| Formula | Case | Theory | Remark | C_Q(⁷¹Ga) [MHz] |
|---|---|---|---|---|
| amorphous InGaZnO₄ generated with a cooling rate of 3 K/ps | Ga atom (bonded to 4 O at 1.81 to 1.92 Å), defect-free, melt-quenched sample 1 | HSE06 on r2SCAN geometries | such values missed their lab check; a learned potential made the glass; the sign means little, as η is near 1 | 14.5 |